formula; space group; case; method; remark; result
amorphous Ga-Zn mixed oxide with a molar Ga-to-Zn ratio of 1:1; -; "O atom (bonded to 2 Ga and 1 Zn; 3.61 Å from the defect) at interstitial H (charge +1; as a hydroxyl; nearest metals Zn at 2.2 Å, Zn at 2.5 Å, Ga at 2.7 Å, Zn at 2.7 Å and Ga at 2.8 Å)"; LAK on r²SCAN geometries; "such values missed their lab check; a learned potential made the glass; includes a lasting rearrangement of the glass"; ¹⁷O NMR quadrupolar coupling parameter C_Q 5.12 MHz
Si(001)-2×1 without spectator adsorbates; -; band of the C-H stretch of CH bonded to three Si (one mode per cell) at the reacting site before the step Cl* + H* → HCl(g) (at the two atoms of one dimer (Si-Cl and C-H)), supercell cross-section 2.4 nm²; DFT (PBEsol); -; vibrational frequency in the harmonic approximation 2937 cm⁻¹
amorphous Y2O3; -; one Ar atom, at one cell's bottleneck, centred 1.71 Å from the nearest atom of the undisturbed glass, closest contact Ar to O 2.61 Å, at the transition state; r²SCAN+rVV10; "a learned potential made the glass; bonds of the glass change; a lower path may be missing"; "guest harm. vib. freq. (highest, glass fixed) 300 cm⁻¹; 2nd highest harmonic vibrational wavenumber of the guest in the rigid glass 210 cm⁻¹"
polar Pca2₁ HfO2 containing Nd on 6.25% of cation sites together with compensating O-site vacancies on 1.56% of O sites; -; 0% biaxial strain relative to the polar phase's (001) plane, lowest-energy orientation for this phase, one Hf30Nd2O63 SQS cell; DFT (LDA); not checked against measurements; "shortest cell edge in the pseudocubic setting 5.000 Å; bpc (apc ≤ bpc ≤ cpc) 5.036 Å; longest pseudocubic lattice constant 5.206 Å"
monoclinic IGZO; P2/m; Sn incorporated on the Ga sublattice complexed with a vacancy on the Zn sublattice, no cation disorder, net spin moment per supercell 1 μB in charge state 0 and 0 μB in charge state -1; hybrid DFT (HSE06); one charge is never the lowest (negative U); "acceptor ionization energy (0/-) 0.88 eV; (0/-) charge transition level below the CBM 2.14 eV"
monoclinic hafnium oxide; -; S incorporated on the O sublattice complexed with a vacancy on the O sublattice, charge +1, spin 1/2, on the O site with 3 Hf at a mean 2.08 Å and the O site with 3 Hf at a mean 2.08 Å, about C1 symmetry, nucleus: S with 4 Hf at 2.37 to 2.94 Å, part of the defect, 3.82 Å from the atom with the most spin; hybrid DFT (HSE06); the isotropic part lacks core polarization; "isotropic ³³S hyperfine constant 34.7 MHz; dipolar part T of the ³³S hyperfine tensor (A∥ = A_iso + 2T) 3.00 MHz"
α-cristobalite SiO2(101) with 4.9 single silanols per nm²; -; "etch step (*NH)2(*O)SiF + HF(g) + NH3(g) → (*NH)(*O)SiF2···*NH2 + NH3(g) (HF adding across the Si-N back bond, with NH3 as the proton's relay; NH in place of two of the site's O neighbours), 1.63 nm² cell"; transition-state theory on HSE06-D3(BJ)//r²SCAN+rVV10; "r2SCAN+rVV10 missed its lab check on barriers; a higher saddle may lie on the way; the products lie above the transition state; the saddle covers only a later part of the step"; "log10 of the surface reaction rate constant in s⁻¹ at 25 °C, from the adsorbed state 2.2; log10 of the surface reaction rate constant in s⁻¹ at 250 °C, from the adsorbed state 6.7; log10 of the surface reaction rate constant in s⁻¹ at 600 °C, from the adsorbed state 9.1"
zinc-blende gallium arsenide; -; Cr at an interstitial site, charge state +1, 5 unpaired electrons, free-carrier scattering neglected, defect concentration 1 × 10²⁰ cm⁻³, T = 300 K, RTA; r²SCAN + T-matrix and Boltzmann transport; "this method missed its lab check on dopants that give free carriers; the defect's scattering is probably a little low; leaves out scattering by the defect's spin or reorientation"; "frequency up to which the spectral thermal conductivity integrates to 50% of κ_lat 1.4 THz; MFP below which phonons contribute 50% of the lattice thermal conductivity 180 nm"
bare bixbyite In2O3(111); -; "F atom (in FXe; bonded to Xe) of reacted XeF2 (split into FXe (on O) and F (on In)), coverage 0.56 per nm²"; r²SCAN ΔSCF on r²SCAN+rVV10 geometries; "its lab check passed, but had no case like this; other products may be lower; less sure, as electrons probably drifted into a level that the hole pulls down; a charge-transfer final state, so the main line may lie higher"; F 1s core ionization energy (relative to the vacuum level of the surface with no adsorbate, calibrated using one experimental peak) 688.72 eV
rutile titanium dioxide; -; Ni incorporated on the Ti sublattice, charge +1, spin 1/2, about C1 symmetry, nucleus: O with 1 Ni at 1.88 Å and 2 Ti at 1.90 to 2.07 Å, 2.62 Å from the atom with the most spin; hybrid DFT (HSE06); "this charge is never the stable one; the ground state is unsure"; "oxygen-17 hyperfine interaction tensor eigenvalue closest to zero -0.71 MHz; intermediate-magnitude principal value of the ¹⁷O hyperfine tensor -1.55 MHz; ¹⁷O principal hyperfine coupling constant (largest in magnitude) -14.9 MHz; core-polarisation term of the isotropic ¹⁷O HFCC 3.29 MHz"
hydroxylated (0001) surface of α-Al2O3 with a bridging OH density of 15.3 nm⁻²; -; "O atom (in CH3AlClO3; bonded to 2 O; accepting an H bond from O) of the adsorbed product of the step O-AlMeCl* + O3 → O-AlCl(OOOMe)* (earlier: AlMe2Cl monomer binds at O-H and loses Me as CH4), adsorption density 0.73 nm⁻²"; r²SCAN ΔSCF on r²SCAN+rVV10 geometries; "not checked against measurements; the product may have lower forms"; initial-state part of the O 1s shift (relative to O bonded to 2 O in gaseous O3) -6.07 eV
substitutional Ga on an Si site near the amorphous SiO2/amorphous InGaZnO4 interface; -; 1.3 Å into the amorphous SiO2 from interface 1, at a site bonded to 4 O, Fermi level at the VBM of amorphous InGaZnO4, against α-Ga and Si; hybrid DFT (HSE06); "one site in one model; a hybrid's energy for a metal is a doubtful reference; not checked against measurements"; "formation energy of the defect with charge q = +1 4.80 eV; formation energy of the defect with charge q = 0 5.85 eV; formation energy of the defect with charge q = -1 6.50 eV"